Simulation summary

Formula; System; Theory; Remark; co-adsorption energy of both molecules before reaction (negative if bound) [eV]
silicon (100)-(2×1) whose dimers each hold one OH and one hydrogen, with all OH on the same side of the row; etch step (*Si)2(*SiH)Si(OH) + HF(g) + HF(g) → (*Si)2(*SiH)SiF + HF(g) + H2O(g) (HF replacing OH, with a second HF as the proton's relay), 1.18 nm² surface cell; RPBE//r2SCAN+rVV10; "not checked against measurements; the surface is metastable, as it has a lower form"; -0.76